First-principles data

Crystal, Space group, System, Method, Remark, Result, experiment
Mn3Sn, Fm-3m, -, DFT (PBEsol), not the ground state, E_form 0.3 eV per atom, -
MoNi3, Pm-3n, -, PBEsol+DMFT, -, maximum long-time d-shell magnetic moment in the paramagnetic phase 0.092 μ_B; max. d-shell μ_inst 1.797 μ_B; quasiparticle mass renormalization 1.256, -
Ba2O8Si3, P2_1, -, hybrid DFT (HSE06), -, electron band mass 0.46 m_0, -
CaZn, Pm-3m, -, hybrid DFT (HSE06), doubtful: it includes the strain energy of another functional's geometry, energy relative to the Cmcm phase 15.44 meV/atom, -
In2Se3Sn, P2_1/m, -, r2SCAN+rVV10, -, E_form -0.5 eV per atom, -
C5Ge7Pb4, Pm, -, TM, -, D(E) averaged from about 0.4 eV below to about 0.4 eV above EF 0.284 states/eV per atom, -
S, P2_1/c, -1% equibiaxial strain in (010), HSE06+D3(BJ), -, computed bandgap energy 3.3 eV, unstrained S (Fddd): band gap 2.6 eV (300 K)
Al3Ca2Ga5, Amm2, "biaxially strained by +3% in the (010) plane, cell otherwise fixed", DFT-LDA, -, D(E) averaged from about 0.2 eV below to about 0.2 eV above EF 0.244 states/eV per atom, -